{"compound": "CaAs2O6", "space_group": "P-31m", "method": "r2SCAN+U, scaled to measurement", "r²SCAN+U emission energy Eem of Mn²⁺ [eV]": 2.39}
{"compound": "Sr₃Pt", "space_group": "#182", "method": "r2SCAN", "enthalpy of formation [eV atom⁻¹]": -0.57}